aluminum (Fm-3m) was studied in r2SCAN + Boltzmann transport, where its phonon-limited resistivity at 295 K equals 2.15 μΩ cm, its phonon-limited resistivity at 373 K equals 2.83 μΩ cm and its phonon-limited resistivity at 673 K equals 5.29 μΩ cm.